First-principles data

| formula | symmetry | system | method | remark | formation energy [eV/atom] |
|---|---|---|---|---|---|
| WMoS$_{2}$Se$_{2}$ | C2/m | two-dimensional (2D) nanosheet, 1L nanosheet | rev-vdW-DF2 | doubtful: it includes the strain energy of another functional's geometry | -0.71 |
| Ta2W3Si10 | C2/m | - | DFT (r2SCAN) | - | -0.33 |
| Ca3Mg2In2 | Immm | - | DFT-PBEsol | - | -0.31 |
| Ti3Ru3Ni2Al2 | Amm2 | - | PET-OMat-S (machine-learned potential) | - | -0.66 |
| Mg4Zn2Cd2TeSSe6 | Cm | - | DFT (r2SCAN) | - | -1.08 |
| Ba$_{4}$LiAg$_{3}$Hf$_{2}$S$_{10}$ | P1 | - | DFT (r2SCAN) | doubtful: it includes the strain energy of another functional's geometry | -1.68 |
| intermetallic Ti$_{2}$W$_{10}$AlCu$_{3}$ | Fmm2 | - | SevenNet-0 (machine-learned potential) | - | -0.08 |
| Cu3Au-type CrPt$_{3}$ | - | - | DFT (r2SCAN) | - | -0.34 |